Simulation summary

With r2SCAN+rVV10, we obtain for an adsorbed Al monomer on Co(0001) stretched biaxially by 3% (remark: this method missed its lab check on metal adatoms) an adsorption energy from the free atom (negative if bound) of -3.912 eV.
Calculations on a single yttrium atom on the (111) face of iridium with DFT-PBEsol (remark: the same calculation in r2SCAN+rVV10 missed its lab check on metal adatoms) yield an adsorption energy from the free atom (negative if bound) of -7.015 eV.
Calculations on a single In adatom on monolayer 1T-SnS2 with rev-vdW-DF2 (remark: the same calculation in r2SCAN+rVV10 missed its lab check on metal adatoms) yield an adsorption energy from the free atom (negative if bound) of -2.546 eV.
With DFT-PBEsol, we obtain for a single Fe adatom on Si(100)-(2×1), with one Cl on each dimer atom (remark: the same calculation in r2SCAN+rVV10 missed its lab check on metal adatoms; the adatom is metastable, as it's lower once it enters or rearranges the surface; it lies within the top layers, so is no ordinary adatom) an adsorption energy from the free atom (negative if bound) of -4.213 eV.
Calculations on atomic Mn on a single ZrS2 sheet (1T polytype, isolated adatom) with r2SCAN+rVV10 (remark: this method missed its lab check on metal adatoms; may depend on the cell and k-mesh) yield an adsorption energy from the free atom (negative if bound) of -2.866 eV.
Calculations on a single germanium atom on the (100) face of rhodium with r2SCAN+rVV10 (remark: not checked against measurements; the program warned about an electronic state) yield an adsorption energy from the free atom (negative if bound) of -6.158 eV.
Calculations on an adsorbed Cu monomer on Au(111) stretched biaxially by 1.5% with RPBE (remark: the same calculation in r2SCAN+rVV10 missed its lab check on metal adatoms) yield an adsorption energy from the free atom (negative if bound) of -2.255 eV.
With r2SCAN+rVV10, we obtain for a single zirconium atom on the (100) face of platinum (remark: this method missed its lab check on metal adatoms) an adsorption energy from the free atom (negative if bound) of -9.258 eV.
Calculations on an individual Al ad-atom on Al(111) whose topmost layer has one in four atoms replaced by Pb with r2SCAN+rVV10 (remark: this method missed its lab check on metal adatoms; the adatom is metastable, as it's lower once it enters or rearranges the surface; the added element's arrangement is assumed) yield an adsorption energy from the free atom (negative if bound) of -2.961 eV.
With DFT-PBEsol, we obtain for an isolated Co adatom on Cu(111) whose top layer contains Cr at a fraction of 1/4 (remark: the same calculation in r2SCAN+rVV10 missed its lab check on metal adatoms; the program warned about an electronic state; functionals disagree on its spin; the added element's arrangement is assumed) an adsorption energy from the free atom (negative if bound) of -3.726 eV.
With r2SCAN+rVV10, we obtain for a single magnesium atom on the (211) face of molybdenum (remark: this method missed its lab check on metal adatoms; the slab's magnetism may be an artefact) an adsorption energy from the free atom (negative if bound) of -2.680 eV.
Calculations on an adsorbed Al monomer on Ta(110) stretched biaxially by 1.5% with DFT-PBEsol (remark: the same calculation in r2SCAN+rVV10 missed its lab check on metal adatoms) yield an adsorption energy from the free atom (negative if bound) of -4.003 eV.